reaction Sc(acac)2* + H* → Sc(acac)* + Hacac* on Al/Sc-terminated Al3Sc(111), Hacac: acetylacetone (enol), acac: acetylacetonate
functional: rev-vdW-DF2
remark: the saddle is only one stage's, and another may be higher; the barrier may be too low, as DFT didn't follow the whole path; DFT didn't follow the whole path; the saddle is mainly another motion than the bond's breaking
Sc–O distance in the transition state, breaking bond: 3.88 Å
length of the forming O-H bond in the transition state: 0.99 Å
magnitude of the imaginary frequency at the transition state in the rigid-slab approximation: 106 1/cm
net adsorbate charge at the transition state from Bader analysis: -0.78 e
ZPE correction to Ea,fwd: 0.13 eV